Computed values

Compound & Space group & Theory & Result \\
\hline
HfTa2Nb4 & I4/mmm & r²SCAN & enthalpy of formation 0.0 eV atom⁻¹ \\
CsAlSe2 & C2/c & r²SCAN & V/N 35 Å³/atom \\
tetragonal Pb₄SnSe₅ & I4/m, tetragonal & HSE06 & computed smallest direct gap 0.41 eV \\
tetragonal CsSr₂LaNi₈P₈ & P4/nmm, tetragonal & r²SCAN & V/N 18 Å³/atom \\
GeWO4 & Pna21 & r2SCANh & enthalpy of formation -1.9 eV atom⁻¹ \\
orthorhombic Ti₂PoO₆ & Pnma, orthorhombic & r2SCANh & computed band gap Eg 3.7 eV \\
trigonal Hf₇C₅Cl₄ & P3̄m1, trigonal & r²SCAN & width of the spectral range with hyperbolic behavior 0.00 eV; chroma C* 20; L* colour parameter 52; a* 3; b* -20; plasma energy (minimum over polarisation directions) 0.23 eV \\
monoclinic ordered Hg₀.₄Zn₀.₆S & C2, monoclinic & r2SCANh & net spin moment 0.0 μ_B/atom \\
TlCuO & I-4m2 & r2SCAN+U & computed band gap Eg 1.1 eV \\
rhombohedral YMg(CN₂)N & R3m, rhombohedral & r²SCAN & calculated density 3.65 g/cm3; energy relative to competing phases 75 meV/atom; cohesive energy 5.72 eV atom⁻¹ \\
tetragonal Sc₄Nb₅C₄N₅ & I4mm, tetragonal & r²SCAN & enthalpy of formation -1.4 eV atom⁻¹ \\
tetragonal Ag₂AlBSe₄ & I4̄, tetragonal & r²SCAN & c-axis κ_lat at 300 K from first-principles Boltzmann transport (r²SCAN) 0.61 W/mK \\